Simulation summary

## reaction CCHC* → CHC* + C* on Ru(0001) precovered with 3.9 CN per nm², supercell area of 1.02 nm²
harmonic transition-state theory on r²SCAN+rVV10//rev-vdW-DF2 results
remark: the same calculation in rev-vdW-DF2 missed its lab check on clean surfaces' barriers; the layer rearranges into a higher form than its reference, and a lower one may exist
200 °C forward rate constant, log10(k/s⁻¹): 2.2
300 °C forward rate constant, log10(k/s⁻¹): 4.2
400 °C forward rate constant, log10(k/s⁻¹): 5.6

## Mo(PF$_2$)(PF$_3$)* → Mo(PF$_3$)* + PF$_2$* on Mo(110)
harmonic transition-state theory on RPBE//rev-vdW-DF2 results
200 °C forward rate constant, log10(k/s⁻¹): 10.6
300 °C forward rate constant, log10(k/s⁻¹): 11.1
400 °C forward rate constant, log10(k/s⁻¹): 11.4
log₁₀(k_−1/s⁻¹), reverse step, per site with θ = 1 for each reacting adsorbate, T = 300 °C: 10.3